Simulation summary

We ran CCSD(T)//PBE0-D3(BJ) on the gas-phase reaction InH2(SiMe3) → InH + SiHMe3 (remark: not checked against measurements) and found that its reaction enthalpy ΔHr at T = 298 K is 0.5 kJ/mol.
When Li on Rh's site in Rh (Fm-3m) is calculated with RPBE (remark: the same calculation in PBEsol missed its lab check), the V_rel is -1.7 Å³, the strain derivative of the formation energy under tensile biaxial strain in the (111) plane is 37 meV/% and the slope of defect formation energy vs. axial tensile strain, uniaxial stress in the [100] direction is 10 meV/%.
We ran scalar-relativistic LDA on a pair of neutral O and Cr atoms in vacuum (pair energy minus the sum of the isolated-atom energies, lowest state found) (remark: not checked against measurements) and found that its potential energy of interaction with the atoms 0.125 Å apart is 9499.2 eV, its potential energy of interaction with the atoms 0.15 Å apart is 6918.6 eV, its potential energy of interaction with the atoms 0.2 Å apart is 3964.4 eV, its potential energy of interaction with the atoms 0.25 Å apart is 2450.5 eV, its potential energy of interaction with the atoms 0.3 Å apart is 1616.7 eV and its potential energy of interaction with the atoms 0.35 Å apart is 1125.7 eV.
We ran PBE0-D3(BJ)/SMD//B3LYP-D4 with 12 explicit outer waters on the aqueous equilibrium [Zn(H2O)6]²⁺ + C2H3N4⁻ ⇌ [Zn(C2H3N4)(H2O)5]⁺ + H2O (ligand, in any protonation state: 3-amino-1,2,4-triazole) (remark: the same calculation in ωB97M-V/SMD missed its lab check; the method's mean absolute error on like measurements is 2.2 log units) and found that its log10 of the stability constant at 25 °C is 5.7.
When H migration by the interstitial mechanism in W (Im-3m) is calculated with r2SCAN+rVV10 on rescaled r2SCAN geometries (remark: the same calculation in r2SCAN missed its lab check on activation energies), the classical energy barrier to three-dimensional migration (no ZPE) is 0.22 eV and the energy barrier to diffusion in 3D with zero-point vibrational energy from r2SCAN is 0.18 eV.
When an In atom (bonded to 5 O and 1 H; to 5 O without the defect; 1.96 Å from the defect) at interstitial H (charge -1; as H on metal; nearest metals In at 1.8 Å, In at 2.0 Å, In at 2.8 Å, In at 3.0 Å and In at 3.4 Å) in amorphous In-Ga-Zn oxide (In:Ga:Zn = 3:1:2) is calculated with HSE06 on r2SCAN geometries (remark: such values missed their lab check, which had only other elements; a learned potential made the glass; usually not the lowest form at this charge; includes a lasting rearrangement of the glass), the C_Q(¹¹⁵In) is 268 MHz.
When wurtzite GaN with Mg on 4.17% of the cation sites and Ti on 4.17% of the cation sites (stress-free, one quasi-random Ga44Mg2Ti2N48 cell, single domain) is calculated with HSE06 (remark: not checked against measurements), the elastic modulus C11 is 351 GPa, the elastic modulus C12 is 133 GPa, the elastic modulus C13 is 101 GPa, the elastic modulus C33 is 374 GPa and the elastic modulus C44 is 96 GPa.
When the reaction CH2OH* → CHOH* + H* on Si-terminated NiSi2(111) is calculated with harmonic transition-state theory on optB88-vdW//rev-vdW-DF2 (remark: the same calculation in rev-vdW-DF2 missed its lab check on barriers), the decadic logarithm of the forward rate coefficient in s⁻¹ at 200 °C is -1.4, the decadic logarithm of the forward rate coefficient in s⁻¹ at 300 °C is 1.1, the decadic logarithm of the forward rate coefficient in s⁻¹ at 400 °C is 2.8 and the log10 of the reverse reaction rate per site in s⁻¹ at unit coverages and 300 °C is 7.8.